Calculations on a chlorine adatom on palladium (100) with GGA-PBEsol yield a minimum adatom–Pd distance at the TS of the lowest-barrier hop of 2.32 angstrom, a saddle-point height over the outermost atom of the clean surface, lowest-energy hopping path of 1.89 angstrom, a net atomic charge from Bader analysis at the saddle of the easiest hop of -0.36 e and an abs(ms) of the adatom from Hirshfeld partitioning, saddle point of the lowest-barrier hop of 0.00 Bohr magnetons.